First-principles data

According to r²SCAN+rVV10, polar orthorhombic (Pca21) HfO2 with Ga on 9.38% of the cation sites and V on 9.38% of the cation sites (stress-free, one quasi-random Hf26Ga3V3O64 cell, single domain, axis 1 the long one and 3 along the polarization as counted from fluorite) (remark: not checked against measurements; functionals disagree widely) has an e33 of -1.51 C m⁻². According to harmonic transition-state theory on optB88-vdW//rev-vdW-DF2, the dissociation of adsorbed HCOOH into adsorbed COOH and H on Ir(211) with 1.6 preadsorbed Cp ligands per nm² (1.82 nm² surface supercell) (remark: the same calculation in rev-vdW-DF2 missed its lab check on clean surfaces' barriers; any barrier to entering the layer is left out) has a decadic logarithm of the reactive sticking coefficient at 300 °C in the absence of blocking by the layer of 0.0. At the RPBE level, O solute at the Σ5(210)[001] STGB in fcc Au (A = 0.76 nm² per solute) (remark: only its sign in r2SCAN was checked against measurements) shows a change in ideal work of separation per segregant atom, Rice-Wang thermodynamic model, segregant remaining at its as-fractured site (negative if embrittling) of -0.81 eV. At the LAK on r²SCAN geometries level, a Ga atom (bonded to 5 O at 1.86 to 2.00 Å) in amorphous oxide with a metal composition of In:Ga:Zn = 1:3:2 (defect-free quenched configuration #6) (remark: such values missed their lab check; a learned potential made the glass) shows a quadrupole interaction constant C_Q of the ⁷¹Ga nucleus of -12.7 MHz. At the HSE06 ΔSCF level, a Zr atom (bonded to 6 O at 2.04 to 2.35 Å; 2.3 Å from the defect's centre; 4.2 Å into the amorphous ZrO2 from the interface) at an O vacancy (charge 0; 5.6 Å into the amorphous ZrO2 from the interface) in a stack of all-amorphous ZrO2-on-Al2O3 stack (remark: atoms' shifts narrowly missed their lab check; one small model of the interface) shows a Zr 3d core-level shift with respect to the mean binding energy in the interior of a-ZrO2 without the defect of -1.38 eV. At the binary-encounter-Bethe (BEB) theory on G0W0 levels//ωB97X-D3(BJ) level, gaseous TiCl3(SMe) (name: trichloro(methanethiolato)titanium) (remark: not checked against measurements) shows a total ionisation cross section σ_ion for 70 eV electrons of 20.4 Å², a total ionisation cross section σ_ion for 100 eV electrons of 19.6 Å², a total ionisation cross section σ_ion for 200 eV electrons of 15.2 Å², a total ionisation cross section σ_ion for 500 eV electrons of 8.74 Å² and a total ionisation cross section σ_ion for 1000 eV electrons of 5.25 Å². According to optB88-vdW//rev-vdW-DF2, the elementary step *SiI3OCH(CH3)2 → *SiI2OCH(CH3)2 + *I on the Si/Ti-terminated (131) facet of TiSi2 (C54 structure, a < b < c) (remark: the same calculation in rev-vdW-DF2 missed its lab check; an adsorbate has partly split; it probably has a faster way to split; the top lies below the separated reactants or products) has a reaction barrier measured from the adsorbed reactant of -0.01 eV. At the r2SCAN level, the recoil ejection of F from the surface of HF-treated Si(111) (starting termination of one H per top Si, uptake of 3.5 HF per nm²) (F recoil perpendicular to and away from the surface, site 0.28 Å below the outermost atom, 1 F–Si surface bond, cell area 1.15 nm², 0 K) (remark: this method missed its lab check on differences between elements' cohesive energies) shows an unrelaxed binding energy of F (cost of removal as a neutral atom, all atoms fixed) of 6.76 eV. At the ωB97M-V/SMD//B3LYP-D4 with 12 explicit outer waters level, the reaction [AsO2(H3SiO4)(OH)]⁻ + H4SiO4 ⇌ [AsO2(H3SiO4)2]⁻ + H2O in aqueous solution (ligand, in any protonation state: silicate) (remark: not checked against measurements, and ωB97M-V/SMD's mean absolute error on binding constants is 2.5 log units) shows a log10(K_eq) at T = 25 °C of -3.3 and a standard Gibbs free energy change for the reaction at 25 °C of 18.8 kJ/mol. At the DD-PBE0 on HSE06 geometries level, a Cr dopant on a Ti site (Cr_Ti) in anatase titanium(IV) oxide [I4_1/amd, No. 141] (charge 0, spin 1, about C2v symmetry, nucleus: Ti with 6 O at 1.86 to 2.04 Å, 3.02 Å from the atom with the most spin, mean of 2 alike) (remark: hardly checked against measurements for such a metal) shows a ⁴⁷Ti isotropic hyperfine coupling constant of -3.19 MHz and an A_dip(⁴⁷Ti) (A∥ = A_iso + 2A_dip) of -0.32 MHz. At the ωB97M-V/SMD//B3LYP-D4 level, the fifth transition state in the aqueous cleavage of the Si-O bond of SiF3-OAl(OH)2(H2O) (a cluster model of a silicate of Al) by F⁻ (3 further explicit waters, etchant at 1 mol/L, associative path; at this point: Si-O breaks) shows a WBI of the Si–O bond to the leaving group of 0.06, an intrinsic atomic orbital partial charge on the central silicon atom of 2.04 e and a leaving O atom charge (IAO) of -0.96 e. According to PW6B95-D3(BJ)//ωB97X-D3(BJ), gaseous Mo(SiBrF2)Br3 (remark: the singlet is spin-contaminated, so the true gap may be twice this) has a relative energy of the singlet (triplet taken as zero) of 31.5 kJ/mol. According to ωB97M-V//ωB97X-D3(BJ), the pre-reaction complex of the gas-phase protolysis AlH(CH3)2 + CH3CH(CH3)OH → Al(CH3CH(CH3)O)(CH3)2 + H2 (in the singlet electronic state) (remark: not checked against measurements) has an enthalpy relative to the separated reactants at 298 K of -89.7 kJ/mol. According to HSE06 on r²SCAN geometries, a Ga atom (bonded to 5 O; 2.43 Å from the defect) at interstitial H (charge -1; as a hydroxyl; nearest metals Ga at 2.3 Å, Ga at 2.4 Å, In at 2.7 Å, In at 2.8 Å and In at 3.0 Å) in amorphous oxide with a metal composition of In:Ga:Zn = 2:3:1 (remark: such values missed their lab check; a learned potential made the glass; metals trap two of the electrons, and in HSE06 such forms are almost never as stable as charge +1; includes a lasting rearrangement of the glass) has a quadrupole interaction constant C_Q of the ⁷¹Ga nucleus of -18.0 MHz. At the transition-state theory with Eckart tunneling on ωB97M-V//ωB97X-D3(BJ) level, the gas-phase abstraction Nb(N(CH3)2)5 + CH3 → Nb(CH3NCH2)(N(CH3)2)4 + CH4 (remark: not checked against measurements) shows a log₁₀ of the second-order rate constant (cm³ molecule⁻¹ s⁻¹) in the infinite-pressure limit at 100 °C of -17.1, a log₁₀ of the second-order rate constant (cm³ molecule⁻¹ s⁻¹) in the infinite-pressure limit at 200 °C of -16.3, a log₁₀ of the second-order rate constant (cm³ molecule⁻¹ s⁻¹) in the infinite-pressure limit at 300 °C of -15.8 and a log₁₀ of the second-order rate constant (cm³ molecule⁻¹ s⁻¹) in the infinite-pressure limit at 400 °C of -15.3. At the HSE06 level, Si on C's site next to a vacancy of C in 4H-SiC [P63mc] (on the hexagonal site of C and the quasi-cubic site of C, net spin 0 μB at charge 0 and 1 μB at charge -1) (remark: such values missed their lab check) shows a luminescence band width at 0 K for capture of a hole by the defect with charge -1 of 0.39 eV. According to PBEsol on HSE06 geometries, a Cl dopant on an O site complexed with a Mg dopant on a Zr site (Cl_O–Mg_Zr) in monoclinic zirconium(IV) oxide [P2_1/c, No. 14] (charge -2, spin 1/2, on the O site with 3 Zr at a mean 2.09 Å, about C1 symmetry, nucleus: Cl with 1 Mg at 2.35 Å and 2 Zr at 2.48 to 2.53 Å, part of the defect, 2.48 Å from the atom with the most spin) (remark: the isotropic part lacks core polarization; in a test radical the isotropic part was over 25% off the all-electron value) has an isotropic hyperfine parameter A_iso of chlorine-35 of -1.16 MHz and an axial part b of the chlorine-35 hyperfine interaction (where A∥ = a + 2b) of 0.63 MHz. At the r²SCAN with semicore states level, an O atom (bonded to 4 In at 2.11 to 2.32 Å) in a-In2O3 (defect-free quenched configuration #5) (remark: such values missed their lab check; a learned potential made the glass) shows a ¹⁷O quadrupole coupling constant (C_Q) of 3.05 MHz. At the ωB97M-V/SMD//B3LYP-D4 level, the second transition state in the aqueous cleavage of the Si-N bond of Si(NHSiH3)2(NH2)-NH2 (a cluster model of silicon nitride) by OH⁻ with N(CH3)4⁺ (3 further explicit waters, etchant at 1 mol/L, its parts already together, associative path; at this point: H transfer) shows a WBI of the Si–N bond to the leaving group of 0.53, an intrinsic atomic orbital partial charge on the central silicon atom of 1.70 e and a leaving N atom charge (IAO) of -0.90 e. According to r2SCAN, a Ga atom (bonded to 4 O; 3.95 Å from the defect) at an O vacancy holding two H (charge 0; as two H on metals; the missing O was bonded to 3 Ga; nearest metals Ga at 2.0 Å, Ga at 2.1 Å, Ga at 2.5 Å, Ga at 3.4 Å and In at 3.5 Å) in indium gallium oxide (amorphous, 1 In per 5 Ga) (remark: not checked against measurements; a learned potential made the glass; with the core hole its sign may differ) has an initial-state contribution to the Ga 1s binding energy shift from the average over Ga atoms in the defect-free film of -0.14 eV and an initial-state Ga 1s core-level binding energy shift relative to the same atom in the defect-free structure of -0.15 eV. According to HSE06, interstitial H in amorphous In-Ga-Zn oxide (In:Ga:Zn = 1:1:2) (Fermi level at the conduction band minimum, against ½H2) (remark: a learned potential made the glass; the activation energy is too high, to judge by measurements) has a standard deviation over samples of the minimum E_form plus long-range migration barrier, charge state +1 of 0.10 eV. According to HSE06 ΔSCF on r²SCAN geometries, an In atom (with a share of the trapped electrons; neighbours O at 2.12, 2.13, 2.15 and 2.36 Å; nearest metal In at 2.90 Å; 1.72 Å from the defect) at an O vacancy holding one H (charge -1; as H on metal; the missing O was bonded to 4 In; nearest metals In at 1.7 Å, In at 1.8 Å, In at 2.2 Å, In at 2.4 Å and Zn at 3.2 Å) in amorphous In-Ga-Zn oxide (In:Ga:Zn = 5:1:3) (remark: not checked against measurements; a learned potential made the glass; it may ionize in a larger cell; metals trap two of the electrons, and in HSE06 such forms are almost never as stable as charge +1; without the cell's charged background, about 0.2 eV higher per unit of positive charge) has an In 3d XPS binding energy shift vs. the mean over In atoms in the defect-free film of -0.42 eV. According to LC-ωPBE-D3(BJ)/SMD//B3LYP-D4 with no outer waters, [GeCl(H2O)2]⁺(aq) + Cl⁻(aq) ⇌ [GeCl2(H2O)](aq) + H2O (remark: the same calculation in ωB97M-V/SMD missed its lab check; the method's mean absolute error on like measurements is 10.4 log units) has a lg K for complex formation at 25 °C of 12.5. At the HSE06 level, a F dopant on an O site complexed with a Ga dopant on a Mg site (F_O–Ga_Mg) in MgO (magnesium monoxide) [Fm-3m, No. 225] (charge +1, spin 1/2, about C4v symmetry, nucleus: O with 5 Mg at 2.09 to 2.13 Å and 1 Ga at 2.15 Å, 2.15 Å from the atom with the most spin, mean of 4 alike) (remark: this charge is never the stable one) shows a p-projected spin magnetization within the atom's PAW sphere of 0.061 electrons. At the r2SCAN level, Si on Al's site next to Zr on Al's site in α-Al2O3 [R-3c] (charge -2, atom: Si with 3 O at 1.93 Å and 1 Al at 2.37 Å, part of the defect) shows a ground-state partial charge on silicon from Bader analysis of 0.62 e. According to r2SCAN, Ag on Ta's site in amorphous Ni50Ta50 (mean over sites) (remark: this method missed its lab check; a learned potential made the glass; only 2 sites gave a value; sites were chosen for an easy hop of the host's atom) has an activation energy offset from tantalum self-diffusion by vacancy hopping (migration energy difference minus vacancy binding energy) of -0.16 eV. At the HSE06-D3(BJ)//r²SCAN+rVV10 level, the reaction O-Ti(NMe2)3* + H2O → O-Ti(NMe2)2(OH)* + HNMe2 (co-reactant's ligand exchange; following O-H* + Ti(NMe2)4 → O-Ti(NMe2)3* + HNMe2; the grafted Ti is bonded to two O and one OH of the surface) on amorphous Ta2O5 with 4.7 OH/nm² (surface cell area 1.27 nm²) (remark: not checked against measurements; one patch of a glass that a learned potential made) shows an adsorption energy prior to reaction, negative for binding of -0.84 eV and an E(separated products, best site found) − E(separated reactants) of -1.26 eV. At the LAK on r²SCAN geometries level, an O atom (neighbours Ga at 1.84 Å (which has 5 O), Ga at 1.87 Å (5 O), Zn at 1.94 Å (5 O); 2.4 Å from the defect) at interstitial H (charge -1; as H on metal; nearest metals In at 1.8 Å, Ga at 2.5 Å, Zn at 2.7 Å, In at 3.0 Å and Ga at 3.1 Å) in amorphous oxide with a metal composition of In:Ga:Zn = 3:2:1 (remark: such values missed their lab check; a learned potential made the glass; usually not the lowest form at this charge) shows a ¹⁷O quadrupole coupling constant (C_Q) of 5.06 MHz and an EFG asymmetry parameter η of 0.44. According to harmonic transition-state theory on optB88-vdW//rev-vdW-DF2, the surface reaction N2H4(ads) → 2 NH2(ads) on Mo(321) with 1.8 preadsorbed acetylacetonate ligands per nm² (1.67 nm² cell, acac: acetylacetonate) (remark: the same calculation in rev-vdW-DF2 missed its lab check on clean surfaces' barriers; the layer has a lower arrangement that the search missed) has a log10 k_f(200 °C) in s⁻¹ of 13.0, a log10 k_f(300 °C) in s⁻¹ of 13.1, a log10 k_f(400 °C) in s⁻¹ of 13.1 and a log10 of the backward rate constant in site⁻¹ s⁻¹ at 300 °C and unit coverages of -18.9. According to PBEsol on HSE06 geometries, a B-on-N antisite (B_N) in hexagonal boron nitride (at the measured lattice, charge +1, spin 1/2, about C1 symmetry, nucleus: B with 3 N at 1.44 to 1.46 Å, 3.83 Å from the atom with the most spin) (remark: the state is in doubt) has an isotropic component of the boron-11 hyperfine interaction of 10.4 MHz, a dipolar hyperfine coupling T of ¹¹B (A∥ = a_iso + 2T) of 1.94 MHz, a ¹¹B quadrupolar coupling constant C_Q of 3.38 MHz and an atomic spin population (Voronoi partitioning) of 0.015 electrons. According to r2SCAN, In2O3:Bi (Ia-3, [Bi] = 9.5×10²⁰ cm⁻³, 3.12% of In sites) (periodic supercell, dopant charge state q = 0, site next to 6 O, undoped r2SCAN cell parameters, site point group -3, SOC not included) (remark: not checked against measurements; another form is close in energy, and other methods may prefer it; one dopant per cell can't show mixed charge states) has a number of free carriers per dopant atom in the host bands of 0.00. At the r²SCAN+rVV10 on rescaled r²SCAN geometries level, Br bound to the Si vacancy in Ti5Si3 (pentatitanium trisilicide) [P6_3/mcm, No. 193] (Br coordinated by 9 Ti and 2 Si) (remark: not checked against measurements) shows an interstitial Br–vacancy binding energy without zero-point correction (positive = attractive) of 2.06 eV and a zero-point-corrected vacancy binding energy E_bind of interstitial Br (ZPE from r2SCAN, positive when binding is favorable) of 2.07 eV.